When AlInAs2(112) [zincblende (110)] with an YB2(10-11) overlayer is calculated with r²SCAN+rVV10 with HSE06 band edges (remark: this method failed a lab check: a barrier's change between two metals on one substrate), the barrier height ΦBn is 0.607 eV and the barrier height ΦBp is 0.791 eV.
When LaTaO4(001) with a Sb(0001) overlayer is calculated with r²SCAN+rVV10 with HSE06 band edges (remark: this method failed a lab check: a barrier's change between two metals on one substrate), the barrier height ΦBn is 2.14 eV and the barrier height ΦBp is 2.86 eV.
We ran r²SCAN+rVV10 with HSE06 band edges on Pm-3m PdCu3(111) on R-3m Ba3As2O8(0001) (remark: this method failed a lab check: a barrier's change between two metals on one substrate) and found that its barrier height ΦBn is 3.26 eV and its barrier height ΦBp is 3.01 eV.
We ran r²SCAN+rVV10 with HSE06 band edges on Pmmn Ag3Sn(100) on Fm-3m ZrO2(111) (remark: this method failed a lab check: a barrier's change between two metals on one substrate) and found that its barrier height ΦBn is 1.25 eV and its barrier height ΦBp is 3.75 eV.
When the Nb(110)/ZrO2(101) (tetragonal zirconia structure) interface is calculated with r²SCAN+rVV10 with HSE06 band edges, the barrier height ΦBn is 1.38 eV.
When P63/mmc Ru2B3(10-12) on P63mc CdS(10-10) is calculated with r²SCAN+rVV10 with HSE06 band edges (remark: this method failed a lab check: a barrier's change between two metals on one substrate), the barrier height ΦBn is 0.464 eV and the barrier height ΦBp is 1.73 eV.
When the 1T-TaSe2/1L-phosphorene junction is calculated with r²SCAN+rVV10 with HSE06 band edges (remark: this method failed a lab check: a barrier's change between two contacts, against spectra), the barrier height ΦBn is 1.19 eV and the barrier height ΦBp is 0.328 eV.
We ran r²SCAN+rVV10 with HSE06 band edges on monolayer ZrS2 on NbS2 (remark: this method failed a lab check: a barrier's change between two contacts, against spectra) and found that its barrier height ΦBn is 1.13 eV and its barrier height ΦBp is 0.855 eV.
When Bi2TeO6(010) with a Cu(100) overlayer is calculated with r²SCAN+rVV10 with HSE06 band edges (remark: this method failed a lab check: a barrier's change between two metals on one substrate), the barrier height ΦBn is 0.354 eV and the barrier height ΦBp is 2.61 eV.
When Fm-3m Pt(111) on F-43m ZnTe(110), fit 2 is calculated with r²SCAN+rVV10 with HSE06 band edges (remark: this method failed a lab check: a barrier's change between two metals on one substrate), the barrier height ΦBn is 0.955 eV and the barrier height ΦBp is 1.08 eV.
When KLaS2(0001) with a SrPd5(10-10) overlayer is calculated with r²SCAN+rVV10 with HSE06 band edges (remark: this method failed a lab check: a barrier's change between two metals on one substrate), the barrier height ΦBn is 3.08 eV and the barrier height ΦBp is 0.369 eV.
We ran r²SCAN+rVV10 with HSE06 band edges on P-6m2 MoP(10-10) on Pnma CaSc2O4(001) (remark: this method failed a lab check: a barrier's change between two metals on one substrate) and found that its barrier height ΦBn is 1.74 eV and its barrier height ΦBp is 3.45 eV.